CaBe13 (Fm-3c): calculated and measured properties

### Density
| source | value | notes |
|---|---|---|
| r2SCAN | 1.94 g/cm³ | calculated |
| r²SCAN+rVV10 | 1.95 g/cm³ | calculated |
| lab | 1.904 g/cm³ | X-ray density |